Q: What does ωB97M-V//ωB97X-D3(BJ) give for the gas-phase dissociative electron attachment e⁻ + CuF(OH) → CuF + OH⁻ (remark: not checked against measurements; the double hybrid and the other functionals disagree)?
A: The 0 K thermochemical limit for the reaction is 1.09 eV.

Q: What does r2SCAN+rVV10 give for hexafluorobutadiene adsorbed on θ-TaN(0001), with a full layer of NH in the places of the next N (coverage 1.12 per nm², intact) (remark: an idealized termination)?
A: The net Bader charge of the adsorbate is -0.04 e and the adsorbate-induced work function change is 0.01 eV.

Task: estimate the r2SCAN with semicore states result for an O atom (bonded to 2 In and 1 Zn at 1.94 to 2.11 Å) in low-density amorphous structure of InGaZnO4 at 4.75 grams per cubic centimetre (defect-free, quenched sample 3) (remark: such values missed their lab check; a learned potential made the glass; the sign means little, as η is near 1).
Answer: oxygen-17 quadrupolar coupling C_Q -5.10 MHz

Q: What does rev-vdW-DF2//r2SCAN+rVV10 give for the reaction O-Hf(C5H5)(NMe2)2* + H2 → O-HfH(C5H5)(NMe2)* + HNMe2 (co-reactant's ligand exchange; following O-H* + HfCp(NMe2)3 → O-Hf(C5H5)(NMe2)2* + HNMe2; the grafted Hf is bonded to one O of the surface) on α-cristobalite SiO2(101) surface with a single-silanol density of 4.9 nm⁻² (1.63 nm² cell) (remark: not checked against measurements)?
A: The E_ads before reaction (negative = bound) is -0.04 eV.

Q: What does r2SCAN-D4/SMD//B3LYP-D4 give for Ga–O bond cleavage in the gallium silicate cluster model [Ga(OH)3–OSi(OH)3]⁻ by aqueous H3PO4 (3 further explicit waters, etchant at 1 mol/L, a path on which the metal first binds the new group) (remark: this method missed its lab check; no saddle was found, so a constrained structure stands in for it; includes the metal's uptake of water; the metal may hold too few waters; forms with a further bridge, which can be much lower, were left out)?
A: The G_rel of the 3rd TS (Ga-O bond-breaking step, T = 25 °C, zero at isolated reactants) is -18.8 kJ/mol.

Task: estimate the DFT (r2SCAN) result for B at the coincidence boundary between Rh (111) and hexagonal wurtzite AlN (000-1) terminated by N (one solute atom per 0.75 nm², matched at 4:3 surface cells, rotated by 30°, AlN strained by -0.1% and -0.1%) (remark: this method missed its lab check; an idealized interface, with no sites tried inside the AlN).
Answer: Δ(2γ_int) per solute atom in the Rice-Wang model, solute on the Rh fracture surface (negative = embrittling) 0.07 eV and change in ideal work of separation per area, solute remaining on the Rh surface 0.01 J m-2

Task: estimate the harmonic transition-state theory on rev-vdW-DF2 result for Al(CH3CH(CH2)CH3)2(Cp)* → Al(CH3CH(CH2)CH3)2* + (Cp)* on the Al/Sc-terminated Al3Sc(111) surface (remark: this method missed its lab check on barriers).
Answer: log10 k_fwd (s⁻¹) at 200 °C 12.5, log10 k_fwd (s⁻¹) at 300 °C 12.6, log10 k_fwd (s⁻¹) at 400 °C 12.6, log10 of the reverse rate constant in s⁻¹ at 300 °C, per site at unit coverages 1.8 and log10 of the probability of reaction per surface impingement from the gas at 300 °C 0.0

Q: What does r2SCAN on HSE06 geometries give for a substitutional boron impurity at the silicon site neighboring a substitutional oxygen impurity at the nitrogen site in β-Si3N4 in P63/m, #176 (charge -1, spin 1/2, on the N site with 3 Si at a mean 1.74 Å, about C1 symmetry, nucleus: Si with 4 N at 1.72 to 1.76 Å, 3.1 Å from the atom with the most spin) (remark: this charge is never the stable one; the isotropic part lacks core polarization)?
A: The ²⁹Si isotropic hyperfine coupling constant is -93.8 MHz and the silicon-29 dipolar hyperfine coupling constant (A∥ − A_iso)/2 is -4.07 MHz.